amorphous SiO2 slab with an areal density of 4.1 OH per nm², etch step (*O)2Si(OH)2 + HF(g) + H2O(g) → (*O)SiF(OH)2 + *OH + H2O(g) (HF breaking the Si-O back bond, with H2O as the proton's relay), one Si at the site coordinated before the step to O at 1.60, 1.63, 1.64 and 1.64 Å, 1.45 nm² simulation cell | rev-vdW-DF2//r2SCAN+rVV10 (remark: r2SCAN+rVV10 missed its lab check on barriers; a better way to the gas may need less; one patch of a glass that a learned potential made; one site of one small amorphous model; the surface is metastable, as it has a lower form) | overall barrier (largest rise from any state to a later one, desorption included) 0.95 eV
surface-fluorinated wurtzite ZnO(10-10), θ(F) = 11.9 nm⁻², ligand transfer F* + SiCl3(CH3) → Cl* + SiFCl2(CH3), which hands Cl to a top Zn atom (originally bonded to 4 F and 1 O), 1.34 nm² surface cell | rev-vdW-DF2//r2SCAN+rVV10 (remark: r2SCAN+rVV10 missed its lab check on barriers; a more strongly bound state lies off this path; the surface is metastable, as it has a lower form) | overall barrier (largest rise from any state to a later one, desorption included) 0.60 eV
outward diffusive transport of Cl at the mixed Ni–Si termination of NiSi(111), axes b < a < c, 1.3 Cl atoms/nm², from its most stable site 2.15 to 4.3 Å deep to that on the surface | BEEF-vdW on rescaled rev-vdW-DF2 geometries (remark: not checked against measurements; a whole plane shifted sideways, so it may depend on the slab's size; metastable, as a structure with a displaced host atom lies over 1 eV lower; the saddle leads to a state with a displaced host atom) | overall barrier (without zero-point energy) 0.00 eV
HfO2(-111) (monoclinic, fluorinated surface, 18.3 F/nm²), ligand transfer F* + AlCl(CH3)2 → CH3* + AlFCl(CH3), which hands CH3 to a top Hf atom (originally bonded to 5 F and 3 O), 1.31 nm² surface cell | ωB97M-V//r2SCAN+rVV10 (remark: r2SCAN+rVV10 missed its lab check on barriers; a higher saddle may lie on the way; a more strongly bound state lies off this path; other bonds change too; the barrier may be largely the molecule's release from another site; the starting site has a lower form; the surface is metastable, as it has a lower form) | overall barrier (largest rise from any state to a later one, desorption included) 1.87 eV
C out-diffusion at Sc-terminated ScSi(010), axes c < a < b, 1.7 C atoms/nm², from its most stable site 2.15 to 4.3 Å deep to that up to 2.15 Å deep | rev-vdW-DF2 (remark: not checked against measurements; run without spin, though it may be magnetic) | overall barrier (without zero-point energy) 1.60 eV | zero-point correction to the barrier -0.01 eV | rate prefactor (300 °C) 6.7e+12 s⁻¹
outward diffusive transport of N at the mixed Si–Ti termination of TiSi(210), axes b < c < a, the most weakly bound atom of an adsorbed layer of 10.3 N atoms/nm² (10 per cell), with the others left on the surface, from its most stable site 2.15 to 4.3 Å deep to that up to 2.15 Å deep | rev-vdW-DF2 (remark: not checked against measurements; the layer reconstructs the surface, and other reconstructions may be lower) | overall barrier (without zero-point energy) 1.23 eV | zero-point correction to the barrier -0.01 eV | rate prefactor (300 °C) 6.2e+12 s⁻¹
inward migration of O at the mixed Mo/Si-terminated (110) surface of tetragonal MoSi2, O coverage 5.6 nm⁻² (3 per cell), least strongly bound atom, lowest-energy subsurface site at depth ≤ 2.15 Å → lowest-energy site at depth 2.15–4.3 Å, others stay on the surface | r2SCAN+rVV10 on rescaled rev-vdW-DF2 geometries (remark: not checked against measurements; metastable, as a structure with another adatom moved lies lower) | overall barrier (without zero-point energy) 3.05 eV
θ-TaN(0001) capped by a complete NH layer in place of the next N plane, reaction N-H* + Hf(NMe2)4 → N-Hf(NMe2)3* + HNMe2 (first ligand exchange), 0.89 nm² surface cell | r2SCAN+rVV10 (remark: this method missed its lab check on barriers; a higher saddle may lie on the way; crowded by its periodic images; includes a rearrangement after desorption; its electronic state is in doubt) | overall barrier (largest rise from any state to a later one, desorption included) 0.57 eV